Calculated properties

ωB97M-V//PBE0-D3(BJ) gives the gas-phase reaction Mo(OtBu)6 + H2O → Mo(OH)(OtBu)5 + tBuOH (remark: not checked against measurements) a reaction enthalpy ΔH_r at T = 298 K of 0.4 kJ mol⁻¹, a ΔG (298 K, 1 bar) of -14 kJ mol⁻¹, a ΔG (500 K, 1 bar) of -24 kJ mol⁻¹ and a ΔG (700 K, 1 bar) of -34 kJ mol⁻¹. PBEsol predicts that the band of the symmetric Ir-O stretch of O bonded to three Ir (4 modes per cell) on Ir(111), with a quarter layer of O in fcc hollows (2×2) (1.0 nm² cell) (remark: not checked against measurements) has a per-cell infrared absorption intensity for light polarized normal to the surface of 12 km/mol. r2SCAN gives Mg-doped ZnO (P63mc, 6.25% of Zn sites substituted, 2.6×10²¹ cm⁻³) (periodic array of neutral dopants, at the undoped r2SCAN lattice, site symmetry 3m) (remark: not checked against measurements) a mean Mg nearest-neighbour bond length of 1.958 angstrom, a shortest Mg nearest-neighbor distance of 1.956 angstrom, a maximum nearest-neighbor (NN) distance d_max of Mg of 1.964 angstrom, a Mg off-center displacement of 0.01 angstrom and a ⟨d_NN⟩ of the replaced atom in the pure host of 1.973 angstrom. r2SCAN gives an In atom (bonded to 5 O; 3.86 Å from the defect) at an O vacancy holding two H (charge 0; as two H on metals; the missing O was bonded to 3 Ga; nearest metals Ga at 1.6 Å, Ga at 2.1 Å, Ga at 2.8 Å, Ga at 2.9 Å and Zn at 3.3 Å) in a-InGaZnO₄ (cooling rate 3 K/ps) (remark: not checked against measurements; a learned potential made the glass; includes a lasting rearrangement of the glass; with the core hole its sign may differ) an initial-state In 1s core-level shift (CLS) from the mean In binding energy in the defect-free film of -0.22 eV and a defect-induced initial-state shift in the In 1s binding energy of the same atom of -0.23 eV. LDA gives planar-constrained hexagonal h-AlN with 8.33% of the cations replaced by Sc (clamped to the wurtzite phase's (0001) plane at 0% biaxial strain, one quasi-random Al44Sc4N48 cell) (remark: not checked against measurements) a lattice parameter a of 3.125 angstrom and a c-axis lattice constant of 4.361 angstrom. ωB97M-V/SMD//B3LYP-D4 gives the aqueous cleavage of the Sb-O bond of Sb(OH)2-OSb(OH)2 (a cluster model of the native oxide of a III-V compound of Sb) by HF2⁻ (3 further explicit waters, etchant at 1 mol/L, associative path) (remark: this method missed its lab check; the change with temperature is unreliable) a maximum Gibbs energy rise from the reactants or any minimum to a later transition state at 80 °C of 46.1 kJ mol⁻¹ and a log10 of the pseudo-first-order Eyring rate constant per bond in s⁻¹ at 80 °C and 1 mol/L etchant of 6.0. r2SCAN predicts that a single interstitial Na atom in a-MgAl₂O₄ (charge +1, mean over cells' lowest sites) (remark: a learned potential made the glass) has a Na Bader charge of 0.88 e and a total magnetic moment of 0 Bohr magnetons. r²SCAN-D4//ωB97X-D3(BJ) predicts that the gas-phase dissociative electron attachment e⁻ + SbH2(SMe) → SbH2 + SMe⁻ (remark: not checked against measurements) has a thermodynamic threshold (T = 0 K) of 0.57 eV. rev-vdW-DF2 predicts that Mo(321) with adsorbed Mo(CH₂CHCH₂)(CO) (remark: this method missed its lab check) has a formation energy taking Mo(s), CH₄(g), H₂O(g) and H₂(g) as the reference states of 1.74 eV. ωB97M-V without VV10//ωB97X-D3(BJ) gives gaseous GeH(vinyl) (name: hydrido(vinyl)germanium) (remark: not checked against measurements) an isotropic static electronic polarizability of 9.28 Å^3. r²SCAN molecular dynamics gives one impact of a neutral 25 eV Ne atom on bare Cu(111) (incident along the normal, aimed at a point 0.1 Å from the highest Cu atom, on a line that passes 0.10 Å from Cu at the top and 1.36 Å from Cu 2.1 Å below the top, slab at 0 K, depths below the host's highest atom, negative above it) (remark: the pseudopotentials make the closest collision's repulsion too low; one trajectory, not a mean) a projectile–nearest-atom separation at 30.9 fs of 2.75 angstrom, a projectile–nearest-atom separation at 38.2 fs of 3.22 angstrom and a projectile–nearest-atom separation at 45.5 fs of 3.67 angstrom. PBEsol + Landauer transport predicts that the Σ75 (7-51)[11-2] symmetric tilt grain boundary in CsCl-type RuAl (remark: the same calculation in r2SCAN missed its lab check on pure metals' clean boundaries; its magnetic state is unsure) has a resistance-area product of 1.00 fΩ m², an average electron reflection coefficient of 57.7 % and a Landauer conductance per unit area of 0.5768 ×10¹⁵ S/m².